DFT results

compound, case, functional, remark, "log10 of the forward rate per site in s⁻¹ at 250 °C, ignoring the reverse reaction"
amorphous HfO2 bearing 6.7 fluorine atoms per square nanometer, "reaction HfCp(NMe2)3 → Hf(C5H5)(NMe2)2* + NMe2* (HfCp(NMe2)3 = (cyclopentadienyl)tris(dimethylamido)hafnium), A = 1.19 nm², P = 10 Pa", transition-state theory on HSE06-D3(BJ)//r²SCAN+rVV10, r2SCAN+rVV10 missed its lab check on sticking probabilities; a higher saddle may lie on the way; no saddle was found; one patch of a glass that a learned potential made; the slab has a lower form, 4.1
bare W(110), "reaction HfCl4 → HfCl3* + Cl* at a full inhibitor layer of acetone (bound by acetone → C3H5O* + ½ H2; 4.7 per nm²), less one molecule per cell,, 1.48 nm² cell, gas at 10 Pa", transition-state theory on rev-vdW-DF2//r²SCAN+rVV10, "not checked against measurements; a lower path may exist; from a constrained structure, not a true saddle; no saddle was found; with estimated vibrations", 2.1